Computed values

| Formula | Symmetry | Case | Method | Mean nearest-neighbour distance [angstrom] | Mean bond length between the Zr site and its 6 nearest neighbours [angstrom] |
|---|---|---|---|---|---|
| Sr2CaZr2O7 | #107 | using the Sr2CaTi2O7 cell parameters | DFT (PBE) | 2.090 | 1.995 |